First-principles data

Within the study of a defect (r2SCAN, against HSE06's band edges), the aluminum interstitial ($\mathrm{Al_{i}}$) in beta-SiB$_{3}$ is found to have a defect formation energy (DFE) with E$_{F}$ at the center of the band gap, under defect-favoring growth conditions of 2.09 eV and an energy to form the interstitial from its elemental reservoir at a mid-gap Fermi level of 2.01 eV.
Ni on Cu's site in Ba2Cu3VS6 (C2/c) was studied in the study of a defect (r2SCAN, against HSE06's band edges), where its defect formation energy (DFE) with E$_{F}$ at the center of the band gap, under defect-favoring growth conditions equals 0.00 eV.